DFT results

At the PBE+D3(BJ) level, Bi3SbSe3Te3 in Cm shows an energy of mixing from Sb4Se3Te3 and Bi4Se3Te3 in the C2/m structure of -1.252 meV/atom.
According to PBE+D3(BJ), Bi2Sb2Se3Te3 in C2/m has an energy of mixing from Sb4Se3Te3 and Bi4Se3Te3 in the C2/m structure of -3.302 meV/atom.
At the DFT-PBEsol level, BiSb3Se3Te3 in Cm (remark: doubtful: it includes the strain energy of another functional's geometry) shows an energy of mixing from Sb4Se3Te3 and Bi4Se3Te3 in the C2/m structure of -0.059 meV/atom.